Computed values

barium iron phosphide (BaFeP) [P4/nmm], (101) surface plane, film 10.6 angstroms in thickness / DFT-PBEsol / ⟨dNN⟩: 2.470 Å / distance between the top and bottom atomic planes of the slab: 9.411 Å / minimum distance between any two atoms: 2.148 Å
vanadium tungsten silicide (V2WSi6) [C222], (001) surface plane, film 6.4 angstroms in thickness / DFT-HSE06 / electronic DOS in a window of about ±0.2 eV centered on the Fermi energy: 0.591 states/eV per atom
rubidium vanadium fluoride (Rb2VF4) [I4/mmm], Ba substituting for Rb (Ba_Rb), site fraction 1/8 / DFT-HSE06 (remark: doubtful) / total magnetic moment per cell: 0.000 μB / maximum atom-resolved spin moment: 2.446 μB
Mg5ZnO6 [P-4m2] / SevenNet-0 (machine-learned potential) / heat of formation: -2.40 eV/atom